Calculated properties

We ran ωB97X-D3(BJ) on gaseous TiF4(NMe3)⁻ (doublet, anion of: tetrafluoro(trimethylamine)titanium) and found that its most positive spin population of an individual fluorine atom from Hirshfeld analysis is 0.03 and its Hirshfeld spin population on the trimethylamine ligand is 0.02.
When rhodium atom replacing molybdenum in a free-standing 2H-MoS₂ monolayer is calculated with rev-vdW-DF2 (remark: such values missed their lab check), the E(−1/0) - E_VBM is 1.30 eV, the E_CBM - E(−1/0) is 0.43 eV and the vacuum-aligned ε(0/-1) is -4.86 eV.